We ran transition-state theory on PBEsol on a single Co adatom on Ru(0001) with Ge in a quarter of its top layer (remark: not checked against measurements; the added element's arrangement is assumed) and found that its Γ_hop per path in the easiest direction at 25 °C is 1e+07 s⁻¹, its Γ_hop per path in the easiest direction at 100 °C is 1.3e+08 s⁻¹, its Γ_hop per path in the easiest direction at 250 °C is 2.4e+09 s⁻¹ and its Γ_hop per path in the easiest direction at 400 °C is 1.2e+10 s⁻¹. When a single Sb adatom on Al(100) is calculated with transition-state theory on PBEsol with r2SCAN+rVV10's prefactor (remark: the same calculation in r2SCAN+rVV10 missed its lab check on barriers), the Γ_hop per path in the easiest direction at 25 °C is 5.2 s⁻¹, the Γ_hop per path in the easiest direction at 100 °C is 1100 s⁻¹, the Γ_hop per path in the easiest direction at 250 °C is 490000 s⁻¹ and the Γ_hop per path in the easiest direction at 400 °C is 1.4e+07 s⁻¹. When Ta_1 on Pd(111) is calculated with transition-state theory on PBEsol (remark: the same calculation in r2SCAN+rVV10 missed its lab check on barriers; the prefactor is assumed, and may be tenfold off), the Γ_hop per path in the easiest direction at 25 °C is 3e+11 s⁻¹.